Simulation summary

BaAl2Se2Te2 (Cccm) by vdW-DF3-opt1 -> atomic volume 32 A^3/atom
Cu4Zn2Si2Se5S3 (P1) by HSE06 -> atomic volume 20 A^3/atom
ScCu2Si2 (Fmmm) by PET-OMat-S (machine-learned potential) -> atomic volume 15 A^3/atom
BaPtSn3 (I4mm) by HSE06 -> atomic volume 27 A^3/atom